DFT results

AlAs (space group F-43m), 90° Shockley partial, Burgers vector 1/6⟨112⟩, line along ⟨110⟩, glide plane (111), core structure: glide set, with the single-period reconstruction, dipole array with cores 20 Å apart by r²SCAN (remark: not checked against measurements; the cell has little or no gap, so it may not be converged) => shortest Al-As bond (at the As core) 2.40 Å, longest Al-As bond (at the As core) 2.54 Å, As-As bond length (at the As core) 2.75 Å